Simulation summary

1. Mn6FeZnN2 in P4/mmm, No. 123: r²SCAN ρλ product along the least favorable axis 52.7 ×10⁻¹⁶ Ω m²
2. Ti4SnC2P in P-6m2, No. 187: r²SCAN ρλ product along the least favorable axis 62.2 ×10⁻¹⁶ Ω m²
3. Tl2PaOs3O12 in R-3m: r²SCAN theoretical electronic band gap 0.00 eV
4. Mg4In5Bi in Pmmm: r²SCAN Im ε_inter at ħω = 3 eV 6.2, Im ε_inter at ħω = 5 eV 1.3
5. Mg3PdCu2In3 in P-62m, No. 189: r²SCAN ρλ product along the least favorable axis 13.6 ×10⁻¹⁶ Ω m²
6. Np(PO4)F in P21/c, No. 14: r²SCAN B/G 2.54, longitudinal acoustic velocity 5.42 km/s, transverse sound velocity 2.75 km/s, average elastic wave velocity vm 3.09 km/s, T_Debye 385 K, κ_min 1.1 W m⁻¹ K⁻¹
7. La4Rh2Au in I-42d, No. 122: r²SCAN La-site Vzz -5.56 ×10²¹ V/m², η of the EFG at La 0.74, absolute value of the nuclear quadrupole coupling constant of lanthanum 27.7 MHz, highest ν_NQR(La) 5.59 MHz, Rh-site Vzz -16.0 ×10²¹ V/m², η of the EFG at Rh 0.62
8. LaPt5Sn2 in Immm, No. 71: r²SCAN avg. Bader charge (La) 1.72 e, avg. Bader charge (Pt) -0.68 e, avg. Bader charge (Sn) 0.85 e
9. Sc2Se in P63/mmc, No. 194: r²SCAN Fermi-level DOS projected onto Sc 3d orbitals (per eV per Sc atom) 0.87, Fermi-level DOS projected onto Se 4p orbitals (per eV per Se atom) 0.055
10. SrRhGe3 in I4mm, No. 107: r²SCAN avg. Bader charge (Sr) 1.39 e, avg. Bader charge (Rh) -0.87 e, avg. Bader charge (Ge) -0.17 e
11. Tl2Ba2O5 in Pnma, No. 62: r2SCAN + spin-orbit coupling energy separation of the spin-split valence bands 0.00 meV, k-linear spin-splitting coefficient of the valence band 0.00 eV Å, conduction-band spin splitting 0.00 meV, spin-splitting strength α in the conduction band 0.00 eV Å
12. C7H5NdO7S in P-1: r2SCAN+rVV10 shear modulus of elasticity 17.6 GPa, elastic modulus 46.9 GPa, Poisson's ratio 0.33, mass per unit volume 2.80 g/cc, bulk modulus 37.6 GPa, universal anisotropy index (5G_V/GR + KV/KR − 6) 3.6